Computed values

Bi1 Te1 (Fm-3m) / DFT-LDA (remark: doubtful) / density of electronic states g(E) within roughly 0.2 eV on either side of the Fermi level 0.763 states/eV per atom
Ba2 Co1 La1 O6 (Fm-3m), (001) in-plane biaxial strain of -1% / DFT (PBEsol) / density of electronic states g(E) within roughly 0.2 eV on either side of the Fermi level 0.519 states/eV per atom / spin polarisation in the vicinity of the Fermi level -99.42 % / maximum spin magnetic moment on a single atom 1.368 μB / strain energy per atom 2.911 meV atom⁻¹ / mean biaxial stress (tension positive) -3.108 GPa
Ag2 Al1 Mg1 Sc4 (R-3m), uniaxial strain ε = +1.5% along [11-20] / r2SCAN meta-GGA / density of electronic states g(E) within roughly 0.2 eV on either side of the Fermi level 0.830 states/eV per atom / strain energy per atom 1.282 meV atom⁻¹ / stress along the uniaxial loading direction (positive for tension) 1.316 GPa
CuInSn (R-3m) / HISS+SOC / density of electronic states g(E) within roughly 0.2 eV on either side of the Fermi level 0.351 states/eV per atom
Fe1 Nb3 Zr1 (R3m) / revTPSS / density of electronic states g(E) within roughly 0.2 eV on either side of the Fermi level 0.977 states/eV per atom
Ta1 W7 (P4/mmm), (100) in-plane biaxial strain of -1% / DFT-LDA / density of electronic states g(E) within roughly 0.2 eV on either side of the Fermi level 0.365 states/eV per atom
Si1 W7 (I4/mmm), fixed Ta7Si cell / DFT (PBEsol) / density of electronic states g(E) within roughly 0.2 eV on either side of the Fermi level 0.554 states/eV per atom
1T-HfTe2 (P-3m1), +2.25% shear, axes [1-100] and [11-20] / r2SCAN+D3(BJ) / density of electronic states g(E) within roughly 0.2 eV on either side of the Fermi level 0.164 states/eV per atom / mean Fermi velocity ⟨v_F⟩ 3.730 10⁵ m/s / strain energy per atom 1.619 meV atom⁻¹ / shear component of the stress tensor 0.757 GPa
Bi2 Mg1 Sn2 (R-3m) / PBEsol+SOC / density of electronic states g(E) within roughly 0.2 eV on either side of the Fermi level 0.416 states/eV per atom
Ag2 Cu4 Mo1 Ti1 (P-4m2) / r2SCAN+rVV10 / density of electronic states g(E) within roughly 0.2 eV on either side of the Fermi level 0.682 states/eV per atom / spin polarisation in the vicinity of the Fermi level -22.98 % / maximum spin magnetic moment on a single atom 2.125 μB
Ir1 Ru7 (P-6m2) / DFT-LDA / density of electronic states g(E) within roughly 0.2 eV on either side of the Fermi level 0.777 states/eV per atom
Fe5 Mn2 Pt1 (P4mm) / DFT-LDA / density of electronic states g(E) within roughly 0.2 eV on either side of the Fermi level 1.313 states/eV per atom / spin polarisation in the vicinity of the Fermi level 19.33 % / maximum spin magnetic moment on a single atom 2.462 μB
Ga1 Ge2 Sc1 Te5 (P3m1) / r2SCAN+rVV10 / density of electronic states g(E) within roughly 0.2 eV on either side of the Fermi level 0.320 states/eV per atom
Al5 Cu1 Fe4 (P4/mmm) / WC / density of electronic states g(E) within roughly 0.2 eV on either side of the Fermi level 0.896 states/eV per atom / spin polarisation in the vicinity of the Fermi level -51.35 % / maximum spin magnetic moment on a single atom 0.758 μB
YPt2B2 (Fddd) / SCAN / density of electronic states g(E) within roughly 0.2 eV on either side of the Fermi level 0.370 states/eV per atom
NaSn2As2 (R-3m), -0.75% uniaxial strain along [1-100] / DFT (PBEsol) / density of electronic states g(E) within roughly 0.2 eV on either side of the Fermi level 0.327 states/eV per atom / strain energy per atom 0.298 meV atom⁻¹ / stress along the uniaxial loading direction (positive for tension) -0.492 GPa